Calculated properties

Crystal	Space group	System	Functional	Remark	Result
clean GaAs(110) slab	-	surface Ga atom (bonded to 3 As, and to N of the adsorbate; 0.2 Å below the adsorbate-free surface's top heavy atom) beside intact adsorbed SiMe2(NMe2)2, at a coverage of 0.74/nm²	r2SCAN on r2SCAN+rVV10 geometries	-	ground-state Bader charge of Ga 0.84 e; Bader charge of Ga with the core hole (hole charge included) 0.80 e
clean β-Ga2O3(010) surface	-	surface Ga atom (bonded to 3 O, and to N of the adsorbate; 0.2 Å below the adsorbate-free surface's top heavy atom; one of 3 alike) beside intact adsorbed HfCp(NMe2)3, at a coverage of 0.73/nm²	r2SCAN on r2SCAN+rVV10 geometries	the surface is metastable, as it has a lower form; partly dissociated, with a bond stretched by over 18%; a bond of the surface opens	ground-state Bader charge of Ga 1.82 e; Bader charge of Ga with the core hole (hole charge included) 2.15 e; CLS_max − CLS_min for Ga 2p3/2 over like atoms (initial state) 0.46 eV
wurtzite GaN	P6_3mc	S–Zn defect pair (S(N)–Zn(Ga)), charge 0, atom: Ga with 3 N at 1.92 Å and 1 S at 2.23 Å, 2.2 Å from the defect	r2SCAN	-	ground-state Bader charge of Ga 1.54 e; Δq_Bader(Ga) relative to the pristine bulk -0.07 e